{"formula": "TaNbP2", "sg": "Fmm2", "xc": "GGA-PBEsol", "ΔE_f [eV atom⁻¹]": -1.06}
{"formula": "MoW2S9", "sg": "Cmmm", "xc": "PET-OMAD-S (machine-learned potential)", "remark": "without LO-TO splitting", "maximum zone-center phonon frequency (no LO-TO splitting) [1/cm]": 455}
{"formula": "InGaAlP3", "sg": "Cm", "case": "-0.5% uniaxial deformation along [010]", "xc": "PBE+D3(BJ)", "hole effective mass (harmonic mean over directions) [m_0]": 0.250}
{"formula": "GaAl2BN4", "sg": "P-6m2", "xc": "MACE-MPA-0+D3(BJ) (machine-learned potential)", "remark": "doubtful: it relaxed to a cell whose proportions differ from the given one's by over 8%", "ΔE_f [eV atom⁻¹]": -0.39}
{"formula": "In3Al2As3P2", "sg": "R3m", "xc": "PET-OMat-S (machine-learned potential)", "ΔE_f [eV atom⁻¹]": -0.32}
{"formula": "TaNbSiGe", "sg": "Pmm2", "xc": "GGA-PBEsol", "calculated band gap E_g [eV]": 0.00}
{"formula": "ZnSn3O4", "sg": "Pmm2", "case": "at 4.5 GPa", "xc": "PBE+D3(BJ)", "volume per atom [Å^3/atom]": 15.4}
{"formula": "β-quartz SiO2", "case": "+0.75% uniaxial deformation along [1-100]", "xc": "HSE06@PBE", "calculated band gap E_g [eV]": 7.44, "expt.": "unstrained SiO2 (phase not stated): band gap 9.0 eV (300 K)"}
{"formula": "MgZnO2", "sg": "Cm", "case": "Cm order with 44% unlike pairs", "xc": "revPBE", "remark": "doubtful: it includes the strain energy of another functional's geometry", "total energy with respect to the Cm configuration with 56% unlike-atom pairs [meV per atom]": 1.887}
{"formula": "InAl3C3", "sg": "P-6m2", "case": "+1% uniaxial deformation along [0001]", "xc": "GGA-PBE", "average DOS within approximately ±0.2 eV of the Fermi level [states/eV per atom]": 0.266}
{"formula": "Cu3TaSe4", "sg": "P-43m", "case": "using the Cu3TaS4 cell parameters", "xc": "GGA-PBE", "hole effective mass (harmonic mean over directions) [m_0]": 0.582}
{"formula": "Pb2HfTiO6", "sg": "Pmm2", "xc": "HSE", "calculated band gap E_g [eV]": 3.46}
{"formula": "hexagonal Mg2Ni", "case": "(10-10) plane strained biaxially by +1.2%", "xc": "GGA-PBEsol", "unit cell dimension c [angstrom]": 13.21, "mass per unit volume [g/cm3]": 3.518, "mean nearest-neighbor separation [angstrom]": 2.624, "shortest Ni–neighbor distance in the first coordination shell [angstrom]": 2.564, "longest Ni–neighbour distance in the first coordination sphere [angstrom]": 2.688, "out-of-plane strain normal to (10-10) [%]": -0.812, "expt.": "unstrained Mg2Ni (Mg2Ni type, P6222): a = 5.19, c = 13.21 Å, density 3.46 g/cm³"}
{"formula": "Sr2ZrHfO6", "sg": "P4mm", "xc": "GGA-PBE", "ΔE_f [eV atom⁻¹]": -3.33}
{"formula": "VPBr", "case": "atomically thin sheet, -1% equibiaxial in-plane strain", "xc": "GGA-PBEsol", "remark": "doubtful", "degree of spin polarisation around E_F [%]": -27.12}
{"formula": "CdZn5S6", "sg": "P3m1", "xc": "LDA", "elastic constant C33 [GPa]": 158.1, "elastic constant C44 [GPa]": 26.40}
{"formula": "RhIrO4", "sg": "Cmmm", "xc": "GGA-PBEsol", "lowest zone-center optical phonon frequency (negative if imaginary) [1/cm]": 158.3}
{"formula": "Mg2SnSiN4", "sg": "I-4", "xc": "PBEsol+D3(BJ)", "hole effective mass (harmonic mean over directions) [m_0]": 1.054}
{"formula": "HfTiS4", "sg": "I-4m2", "case": "(100) plane strained biaxially by +1%", "xc": "HSEsol", "calculated band gap E_g [eV]": 0.51}
{"formula": "Sn2GeC", "sg": "P-4m2", "xc": "GGA-PBEsol", "polycrystalline transverse sound velocity [km s⁻¹]": 2.516, "θ_D from elastic constants [K]": 299.8}
{"formula": "W2SSe3", "case": "sheet", "xc": "r²SCAN", "remark": "doubtful", "E_vac − E_VBM [eV]": 5.60}
{"formula": "Ag2TaNbO6", "sg": "R3", "xc": "LDA", "calculated band gap E_g [eV]": 1.34}
{"formula": "LaCoSb3", "sg": "C2/m", "xc": "MACE-MPA-0 (machine-learned potential)", "ΔE_f [eV atom⁻¹]": -0.40}
{"formula": "In4As3P", "sg": "P-43m", "xc": "CHGNet 0.3.0 (machine-learned potential)", "volume per atom [Å^3/atom]": 28.8}
{"formula": "PbFe2TiO6", "sg": "R3", "xc": "GGA-PBEsol", "mass per unit volume [g/cm3]": 6.867, "mean nearest-neighbor separation [angstrom]": 1.982, "unit-cell edge length a [angstrom]": 5.256, "unit cell dimension c [angstrom]": 14.03, "Ti-site bond length averaged over the 6 nearest neighbours [angstrom]": 1.987}
{"formula": "Nb2PtS2Se4", "sg": "P3m1", "xc": "r2SCAN+rVV10", "average DOS within approximately ±0.2 eV of the Fermi level [states/eV per atom]": 0.473}
{"formula": "Ag2CuAl9", "sg": "P4/mmm", "case": "(001) plane strained biaxially by +1.6%", "xc": "EAM (force field)", "E(ε) − E(0) [meV per atom]": 2.667, "mean in-plane normal stress in the tension-positive convention [GPa]": 1.557}
{"formula": "zinc-blende CdS", "sg": "F-43m", "case": "+1% uniaxial strain along [001]", "xc": "HSE06@PBE", "calculated band gap E_g [eV]": 2.01, "expt.": "unstrained CdS (sphalerite, F-43m): band gap 2.42 eV (298 K)"}
{"formula": "corundum-type V2O3", "sg": "R-3c", "case": "spin-restricted", "xc": "PBE+U", "remark": "doubtful", "average DOS within approximately ±0.4 eV of the Fermi level [states/eV per atom]": 0.957}
{"formula": "NaGaTe2", "sg": "I4/mcm", "xc": "r²SCAN", "remark": "without LO-TO splitting", "maximum zone-center phonon frequency (no LO-TO splitting) [1/cm]": 234}
{"formula": "Ag3Cu3Sn2", "sg": "Pmm2", "xc": "PET-OMAD-S (machine-learned potential)", "volume per atom [Å^3/atom]": 16.1}
{"formula": "WSSe", "case": "atomically thin sheet, +0.8% equibiaxial in-plane strain", "xc": "HSE06@PBE", "calculated band gap E_g [eV]": 2.10}